{"formula": "LiCa2AlSi2", "sg": "Pmc2_1", "xc": "r²SCAN", "shear modulus [GPa]": 44, "Young's modulus [GPa]": 104}